Simulation summary

Q: What does r2SCAN meta-GGA give for AlSc7N8 in R-3m?
A: The calculated density is 4.256 g/cm³, the mean distance to the closest neighbouring atom is 2.222 Å, the a-axis lattice constant is 3.154 Å, the c lattice constant is 61.67 Å and the ⟨d⟩ from the Al site to its 6 NNs is 2.138 Å.

Task: estimate the r2SCAN meta-GGA result for TiMo2Ni in R-3m.
Answer: calculated density 8.397 g/cm³, mean distance to the closest neighbouring atom 2.663 Å, a-axis lattice constant 2.718 Å, c lattice constant 27.68 Å and ⟨d⟩ from the Ti site to its 12 NNs 2.828 Å

Q: What does DFT (PBEsol) give for HfZr2C2 in P3m1?
A: The calculated density is 8.403 g/cm³, the mean distance to the closest neighbouring atom is 2.247 Å, the a-axis lattice constant is 3.279 Å, the c lattice constant is 16.34 Å and the average first-shell bond length around the Zr site is 2.278 Å.

Task: estimate the DFT (PBEsol) result for Gd2ScO2 in I4/mmm.
Answer: calculated density 5.692 g/cm³, mean distance to the closest neighbouring atom 2.558 Å, a-axis lattice constant 3.849 Å, c lattice constant 15.41 Å and ⟨d⟩ from the Sc site to its 20 NNs 4.030 Å

Q: What does r2SCAN meta-GGA give for Ti2Nb2C3 in C2/m?
A: The calculated density is 6.247 g/cm³, the mean distance to the closest neighbouring atom is 2.131 Å, the a-axis lattice constant is 10.20 Å, the cell length b is 3.118 Å, the c lattice constant is 5.386 Å and the conventional unit cell angle β is 99.57 °.

Q: What does HSE06 hybrid DFT give for KLi3H4Se4 in P2?
A: The calculated density is 2.452 g/cm³, the mean distance to the closest neighbouring atom is 1.892 Å, the a-axis lattice constant is 6.318 Å, the cell length b is 5.946 Å, the c lattice constant is 6.991 Å and the conventional unit cell angle β is 101.7 °.

Task: estimate the r2SCAN meta-GGA result for WNb in R-3m.
Answer: calculated density 13.24 g/cm³, mean distance to the closest neighbouring atom 2.803 Å, a-axis lattice constant 2.803 Å, c lattice constant 15.30 Å and shortest interatomic distance involving W 2.803 Å

Q: What does DFT (PBEsol) give for Mn3Sn2Se2 in R-3m?
A: The calculated density is 7.875 g/cm³, the mean distance to the closest neighbouring atom is 2.447 Å, the a-axis lattice constant is 5.391 Å, the c lattice constant is 14.08 Å and the ⟨d⟩ from the Se site to its 3 NNs is 2.324 Å.